Calculated properties

[PET-OMat-S (machine-learned potential)] Be2CdSe2Te2Zn (Cm): Voigt–Reuss–Hill shear modulus = 27.52 GPa, aggregate Young's modulus Y (VRH) = 70.11 GPa, highest zone-center phonon frequency of the computed cell = 469.9 1/cm, alloy formation enthalpy from the Cm parent compounds Be2CdZnTe4 and Be2CdZnSe4 = 24.38 meV atom⁻¹
[PET-OMat-S (machine-learned potential)] AlCoInNi (I4/mmm): Voigt–Reuss–Hill shear modulus = 39.06 GPa, aggregate Young's modulus Y (VRH) = 107.2 GPa, highest zone-center phonon frequency of the computed cell = 268.2 1/cm, alloy formation enthalpy from the P4/mmm parent compounds CoNiIn2 and CoNiAl2 = 84.71 meV atom⁻¹, isotropic Poisson ratio (VRH) = 0.372, v_L (polycrystal) = 4.947 km s⁻¹
[PET-OMAD-S (machine-learned potential)] NbO4W (Cmmm): Voigt–Reuss–Hill shear modulus = 114.7 GPa, aggregate Young's modulus Y (VRH) = 300.4 GPa, isotropic Poisson ratio (VRH) = 0.310, v_L (polycrystal) = 7.069 km s⁻¹, shear sound speed (polycrystalline) = 3.711 km s⁻¹, Θ_D (elastic) = 550.2 K
[PBEsol] HgMgSeTe (R3m): Voigt–Reuss–Hill shear modulus = 13.55 GPa, aggregate Young's modulus Y (VRH) = 36.71 GPa, elastic stiffness constant C11 = 68.98 GPa, elastic stiffness constant C12 = 35.66 GPa
[PET-MAD-S 1.6 (machine-learned potential)] CsRbPtI6 (F-43m): Voigt–Reuss–Hill shear modulus = 6.04 GPa, aggregate Young's modulus Y (VRH) = 15.09 GPa, highest zone-center phonon frequency of the computed cell = 179.9 1/cm, alloy formation enthalpy from the Fm-3m parent compounds Cs2PtI6 and Rb2PtI6 = 0.648 meV atom⁻¹, isotropic Poisson ratio (VRH) = 0.249, v_L (polycrystal) = 1.859 km s⁻¹
[PBE] ordered InSb0.25P0.75 (P-43m): Voigt–Reuss–Hill shear modulus = 25.98 GPa, aggregate Young's modulus Y (VRH) = 66.69 GPa, highest zone-center phonon frequency of the computed cell = 282.2 1/cm, alloy formation enthalpy from the F-43m parent compounds InSb and InP = 42.95 meV atom⁻¹, isotropic Poisson ratio (VRH) = 0.283, calculated Vickers hardness (empirical relation) = 3.923 GPa
[SevenNet-l3i5 (machine-learned potential)] CoNiPt (P3m1): Voigt–Reuss–Hill shear modulus = 63.82 GPa, aggregate Young's modulus Y (VRH) = 170.3 GPa, elastic stiffness constant C11 = 265.9 GPa, elastic stiffness constant C12 = 119.3 GPa, elastic stiffness constant C13 = 116.1 GPa, elastic stiffness constant C33 = 312.5 GPa
[SevenNet-0 (machine-learned potential)] BaS2Te (P-42_1m): Voigt–Reuss–Hill shear modulus = 5.95 GPa, aggregate Young's modulus Y (VRH) = 16.61 GPa, elastic stiffness constant C11 = 42.77 GPa, elastic stiffness constant C12 = 26.27 GPa, elastic stiffness constant C13 = 15.40 GPa, elastic stiffness constant C33 = 40.70 GPa